First-principles data

At the LDA level, InAu3Sb2 (Cmcm, no. 63) shows a DOS within ~0.4 eV of EF of 0.373 states/eV per atom. At the vdW-DF-cx level, Cd4Sn3SeTe6 (C2/m, no. 12) shows a DOS within ~0.4 eV of EF of 0.194 states/eV per atom. According to SOGGA, La2IrO5 (I4/m) (at 5 GPa) has a DOS within ~0.4 eV of EF of 0.568 states/eV per atom. According to r²SCAN, Nb4Ta2As3P3 (Cm, no. 8) has a DOS within ~0.4 eV of EF of 0.224 states/eV per atom. According to r²SCAN, Ni8Pd2CoMn (P-1, no. 2) ((001) in-plane biaxial strain of +2.4%) (remark: doubtful: the run may have ended in a false, metastable or unconverged electronic or spin state) has a DOS within ~0.4 eV of EF of 0.909 states/eV per atom, a DOS spin polarization near EF of -67.18 %, a strain energy per atom of 15.08 meV atom⁻¹ and an average in-plane stress (σxx + σyy)/2 (tensile > 0) of 7.633 GPa. According to PBEsol, Ag12Mn3Sc (P4/mmm, no. 123) (remark: not the ground state) has a DOS within ~0.4 eV of EF of 0.683 states/eV per atom, a DOS spin polarization near EF of -50.70 % and a maximum local spin moment of 4.064 μ_B. According to r²SCAN, Ti3ZrIn2C2 (P-3m1) has a DOS within ~0.4 eV of EF of 0.345 states/eV per atom. According to vdW-DF-C09, Sn2P3O10 (Cm, no. 8) (remark: doubtful: the average over energy may be far from the value at the Fermi level itself, and can even change the other way) has a DOS within ~0.4 eV of EF of 0.230 states/eV per atom. According to r2SCAN+rVV10, GaNi2Mg (Fm-3m, no. 225) has a DOS within ~0.4 eV of EF of 0.562 states/eV per atom. At the LDA level, Pt2MnZr (I-4m2, no. 119) (parallel (FM) spin order) shows a DOS within ~0.4 eV of EF of 0.553 states/eV per atom, a DOS spin polarization near EF of -40.87 % and a maximum local spin moment of 3.193 μ_B. At the rMS-RPBEl level, CuCo3CaB (P6/mmm, no. 191) ((0001) in-plane biaxial strain of +1.5%) shows a DOS within ~0.4 eV of EF of 0.733 states/eV per atom, a DOS spin polarization near EF of -54.66 % and a maximum local spin moment of 1.026 μ_B. According to N12, Sc6AlN7 (I4/mmm) (at 6 GPa) has a DOS within ~0.4 eV of EF of 0.036 states/eV per atom. At the r²SCAN level, PdCu4 (P42/m) (+1.2% biaxial strain in the (001) plane) shows a DOS within ~0.4 eV of EF of 0.296 states/eV per atom, a strain energy per atom of 1.021 meV atom⁻¹ and an average in-plane stress (σxx + σyy)/2 (tensile > 0) of 1.331 GPa. At the HSE06 level, Al4NiCo5Ti2 (I4/mmm, no. 139) (+1.5% strain along [001], no Poisson relaxation) shows a DOS within ~0.4 eV of EF of 0.458 states/eV per atom, a strain energy per atom of 2.844 meV atom⁻¹ and an axial stress under uniaxial loading (tensile positive) of 3.579 GPa. According to GAM, tetragonal Nb5Ge3 has a DOS within ~0.4 eV of EF of 0.455 states/eV per atom. According to rVV10, Cd15Pt (P-6m2, no. 187) has a DOS within ~0.4 eV of EF of 0.262 states/eV per atom.